Simulation summary

* hydroxylated monoclinic ZrO2(-111), with 2.3 terminal OH, 2.3 bridging OH and 2.3 H2O per nm², band of the O-H stretch of hydrogen-bonded OH2 bonded to Zr (3 modes per cell), 1.3 nm² cell: r2SCAN+rVV10 (remark: such values missed their lab check in r2SCAN+rVV10) min. harmonic freq. in the band 2912 cm^-1, harmonic frequency ω of the band's highest-frequency mode 2923 cm^-1
* substitutional P on Si sites at the (103)[010] symmetric tilt grain boundary of C11b-WSi<sub>2</sub>, solute concentration at the boundary of 1 atom/1.00 nm²: RPBE (remark: not checked against measurements) E<sub>seg</sub>,min (from a substitutional site in bulk WSi<sub>2</sub>, negative if bound) -0.20 eV
* Ge (Fd-3m) with Si on 0.781% of the Ge sites (3.4×10²⁰ cm⁻³), periodic array of neutral dopants, at the undoped r2SCAN lattice, no spin-orbit coupling, conduction band edge taken at L: LAK on r2SCAN geometries (remark: not checked against measurements) VBM energy of the doped crystal relative to the pristine VBM, after alignment at the host cores -0.005 eV, retained spectral weight at the valence band maximum (VBM) 100 %, Si character at the top of the valence band 0.5 %, ΔE<sub>C</sub> on doping (host-core aligned) 0.001 eV, unfolded spectral weight of the conduction band minimum 100 %, proportion of the CBM wavefunction residing on Si 0.4 %
* gas-phase reaction Si(NMe2)2(OiPr)2 → Si(NMe2)(OiPr)2 + NMe2: a collision-limit estimate on ωB97M-V//PBE0-D3(BJ) (remark: not checked against measurements) upper bound on log10(k∞/s⁻¹) at 200 °C -27.5, upper bound on log10(k∞/s⁻¹) at 300 °C -19.0, upper bound on log10(k∞/s⁻¹) at 400 °C -13.1
* aqueous conversion of [Cd(NH2OH)(H2O)5]²⁺ (octahedral, singlet, ligand bound by 1 amine N, protonated at O on N) to [Cd(NH2OH)(H2O)4]²⁺ (trigonal bipyramidal, singlet, ligand bound by 1 amine N, protonated at O on N), balanced by liquid water; ligand, in any protonation state: hydroxylamine: PBE0-D3(BJ)/SMD//B3LYP-D4 with no outer waters (remark: not checked against measurements) ΔG°(25 °C) 9.1 kJ mol⁻¹
* tungsten (W) in Im-3m, cubic, uniaxial tension along [111] superimposed on a constant hydrostatic tensile stress of 2 GPa, other stress components relaxed, stress and strain relative to the hydrostatic state: DFT (r2SCAN) lateral strain ε<sub>lat</sub> normal to the plane containing the load axis and [1-10] at 1% longitudinal tensile strain -0.3 %, lateral strain ε<sub>lat</sub> normal to the plane containing the load axis and [1-10] at 2.5% longitudinal tensile strain -0.7 %, lateral strain ε<sub>lat</sub> normal to the plane containing the load axis and [1-10] at 5% longitudinal tensile strain -1.4 %, lateral strain ε<sub>lat</sub> normal to the plane containing the load axis and [1-10] at 7.5% longitudinal tensile strain -2.1 %, lateral strain ε<sub>lat</sub> normal to the plane containing the load axis and [1-10] at 10% longitudinal tensile strain -2.8 %, lateral strain ε<sub>lat</sub> normal to the plane containing the load axis and [1-10] at 12.5% longitudinal tensile strain -3.3 %
* unimolecular decomposition GaH<sub>2</sub>(PH<sub>3</sub>)⁻ → H⁻ + GaH(PH<sub>3</sub>) in vacuum: ωB97M-V//ωB97X-D3(BJ) (remark: not checked against measurements) fragmentation energy at 0 K 2.07 eV
* silanol-terminated SiO<sub>2</sub>(101) in the α-cristobalite structure, α<sub>OH</sub> = 4.9 OH/nm² (single silanols only), reaction O-AlMe2* + NH3 → O-AlMe(NH2)* + CH4 (co-reactant's ligand exchange; following O-H* + AlMe3 → O-AlMe2* + CH4; the grafted Al is bonded to one O and one OH of the surface), lateral cell area of 1.63 nm²: r2SCAN+rVV10 lower bound on the size of the imaginary frequency along the reaction coordinate at the TS 744 cm^-1
* 2H-MoSe2 (P63/mmc) with Br on 1.56% of the Se sites (5.0×10²⁰ cm⁻³), bulk layered crystal, periodic array of neutral dopants, at the undoped r2SCAN+rVV10 lattice, no spin-orbit coupling: r2SCAN on r2SCAN+rVV10 geometries (remark: the same calculation in HSE06 missed its lab check) optical mass for the same number of electrons added to the frozen bands of the undoped host 0.668 mₑ, bare plasma energy for the same number of electrons in the rigid bands of the undoped host 1.02 eV
* amorphous HfO<sub>2</sub> with 6.7×10¹⁴ F atoms/cm², ligand transfer F* + Ga(NMe2)3 → NMe2* + GaF(NMe2)2, which hands NMe2 to a top Hf atom (originally bonded to 5 F and 1 O), A = 1.19 nm² per surface cell: r2SCAN+rVV10 (remark: one patch of a glass that a learned potential made; the product has a lower form; the surface is metastable, as it has a lower form) bond length of the newly formed N–Hf bond in the product state 2.01 Å
* β-Si3N4(0001) with 6.0 OH and 6.0 NH per nm², carrying the product of O-H* + Ru(tmm)(CO)3 → O-Ru(CO)3(tmm·H)*, reaction Ru(CO)3(tmm·H)* + H2 → RuH(CO)3* + tmm·H2, slab cell with a surface area of 1.50 nm²: r2SCAN+rVV10 (remark: not checked against measurements; the slab has a lower form) activation barrier from the adsorbed state 1.22 eV, apparent barrier (transition state vs. separated reactants) 1.15 eV, E(adsorbed products) − E(separated reactants) -0.80 eV, reaction energy from the separated reactants to the separated products 0.59 eV, E<sub>des</sub> of the gaseous product 1.39 eV
* Si(SiH<sub>3</sub>)<sub>3</sub>-Br dissolved in H2O, before the bond indicated by the dash is attacked: B3LYP-D4/C-PCM Si–Br_LG distance (LG: leaving group) 2.303 Å
* rutile TiO2 with 2 Al for Ti and 1 O vacancy in 16 formula units, lowest arrangement found, (101) film clamped to the lattice of SnO2, space group P1, the ideal rutile cell's axes: PBEsol on r2SCAN+rVV10 geometries (remark: not checked against measurements; the rutile cell can't hold a distortion that may lower it; for one orientation of the dopants) mean Born effective charge Z*<sub>aa</sub> of O -2.47 e, mean oxygen dynamical effective charge along the b axis -2.48 e, average Born effective charge of O along the c axis -3.26 e
* the reaction SiFI* → SiF* + I* on Si-terminated TaSi2(10-12): harmonic transition-state theory on optB88-vdW//rev-vdW-DF2 (remark: the same calculation in rev-vdW-DF2 missed its lab check on barriers; the surface itself rearranges) log10(k<sub>rev</sub>/s⁻¹) at 300 °C, per site at unit coverages 5.1
* Cl on O's site in amorphous In2O3, charge +1, as a chloride ion, with Cl bonded to In at 2.48 Å, In at 2.72 Å, In at 2.73 Å, In at 2.74 Å: DFT (r2SCAN) (remark: a learned potential made the glass) highest defect-mode frequency in the harmonic, fixed-host approximation 272 cm^-1, AIM charge q(Cl) of that atom -0.64 e
* Cu2O(100) with 5.6 bridging OH per nm² (a model of copper's native oxide), reaction O-H* + Ta(NMe2)5 → O-Ta(NMe2)4* + HNMe2 (Ta(NMe2)5 = pentakis(dimethylamido)tantalum), 1.43 nm² cell, gas at 10 Pa: transition-state theory on optB88-vdW//r2SCAN+rVV10 (remark: r2SCAN+rVV10 missed its lab check on sticking probabilities) log10(r<sub>net</sub> / s⁻¹) per site at 150 °C, competing reactions neglected 4.1, log10(r<sub>net</sub> / s⁻¹) per site at 250 °C, competing reactions neglected 3.9, log10(r<sub>net</sub> / s⁻¹) per site at 350 °C, competing reactions neglected 3.2, log10(r<sub>net</sub> / s⁻¹) per site at 450 °C, competing reactions neglected 2.3
* •Si≡N3 defect near the interface of Si<sub>3</sub>N<sub>4</sub> on polar-face Al<sub>0.25</sub>Ga<sub>0.75</sub>N, 1.0 Å into the amorphous Si3N4 from interface 2, the N face, (000-1), of Al0.25Ga0.75N against Si3N4, total charge 0, reaction: Si• + H2 → Si-H + H: DFT (r2SCAN) (remark: one path at one site in one model; the products have a lower arrangement; only H's modes are counted; not checked against measurements) zero-point energy correction to the forward activation energy, with hydrogen -0.150 eV, ZPE correction to the forward barrier (D) -0.106 eV, zero-point vibrational energy correction to the reverse activation barrier, ordinary hydrogen (¹H) -0.060 eV, zero-point energy correction to the reverse barrier for deuterium -0.042 eV, change in reaction energy due to zero-point energy, for hydrogen -0.091 eV, ΔE<sub>ZPE</sub> (reaction, D) -0.064 eV
* amorphous multicomponent oxide with In, Ga and Zn cations in a mole ratio of 1:1:2, Zn atom (bonded to 4 O; 3.43 Å from the defect) at interstitial H (charge -1; as H on metal; nearest metals Zn at 1.7 Å, In at 1.9 Å, Zn at 2.7 Å, Ga at 2.9 Å and Zn at 3.4 Å): LAK on r2SCAN geometries (remark: such values missed their lab check; a learned potential made the glass; usually not the lowest form at this charge; includes a lasting rearrangement of the glass) ⁶⁷Zn C_Q 20.7 MHz
* perovskite KTaO3, (001) film at -1% biaxial strain, space group P4mm, pseudocubic axes a ≤ b: DFT (LDA) (remark: the same calculation in r2SCAN+rVV10 missed its lab check; functionals disagree on how polar it is; the cell is polar, so this may be a frozen ferroelectric's response; r2SCAN+rVV10 missed a lab check of how strain shifts anatase's soft mode; the soft mode is very sensitive to the pseudopotentials) soft-mode frequency along the a axis 141 cm^-1, frequency of the soft mode polarized along b 141 cm^-1, polar soft-mode frequency ω<sub>SM</sub> along c 59 cm^-1, soft-mode fraction of the ionic dielectric constant along a 0.81, soft-mode fraction of the ionic dielectric constant along b 0.81, proportion of the ionic dielectric response along c arising from the soft phonon 0.98
* amorphous multicomponent oxide with In, Ga and Zn cations in a mole ratio of 3:2:1, O atom (bonded to 1 In, 2 Ga and 1 Zn; to 1 In and 2 Ga without the defect; 3.53 Å from the defect) at an O vacancy (charge 0; the missing O was bonded to 2 In and 1 Zn; nearest metals In at 1.6 Å, In at 2.3 Å, Ga at 2.8 Å, Zn at 2.9 Å and Ga at 3.4 Å): HSE06 on r2SCAN geometries (remark: such values missed their lab check; a learned potential made the glass) electric quadrupole coupling constant C_Q of the O-17 nucleus -2.13 MHz
* NH<sub>2</sub>/H-terminated Si(100)-(2×1) (one of each per dimer, all NH<sub>2</sub> on the same side of the dimer row), reaction NH2* + aniline → NHPh* + NH3, slab cell with a surface area of 1.18 nm²: ωB97M-V//r2SCAN+rVV10 with a CCSD(T) cluster correction (remark: not checked against measurements) E(adsorbed products) − E(separated reactants) -0.70 eV, reaction energy from the separated reactants to the separated products -0.30 eV, E<sub>des</sub> of the gaseous product 0.40 eV
* interstitial Si in amorphous Ta<sub>75</sub>Si<sub>25</sub>, initial guess: largest voids, structure relaxed, mean across sites: RPBE on r2SCAN geometries (remark: the same calculation in r2SCAN missed its lab check; a learned potential made the glass; single hops understate the barrier to diffusion) smallest single-jump activation barrier 0.94 eV, saddle-point solution energy of the lowest-barrier hop vs. bulk Si 0.98 eV
* alpha-aluminum oxide, Sb replacing Al (SbAl): r2SCAN with HSE06 band edges (remark: a charge may not be stable; the host's gap may be too narrow) trap level E<sub>t</sub> − E<sub>v</sub> (0/−) 6.97 eV, trap depth E<sub>c</sub> − E<sub>t</sub> (0/−) 1.14 eV, trap level E<sub>t</sub> − E<sub>v</sub> (−/2−) 7.19 eV, trap depth E<sub>c</sub> − E<sub>t</sub> (−/2−) 0.92 eV
* F diffusion in Mo toward the stepped (321) surface, 1.8 F nm⁻², initial state: lowest-energy site 2.15–4.3 Å deep, final state: lowest-energy site ≤ 2.15 Å deep: BEEF-vdW on rescaled rev-vdW-DF2 geometries (remark: not checked against measurements) overall energy barrier without zero-point correction 0.19 eV